{"compound": "cubic Sc₂O₃", "space_group": "Ia-3", "system": "interstitial carbon (Cᵢ)", "method": "DD-RSH-CAM", "remark": "this charge state isn't settled", "nearest-neighbor C-O distance (charge state -1) [Å]": 1.33, "nearest-neighbor C-O distance (charge state -2) [Å]": 1.41}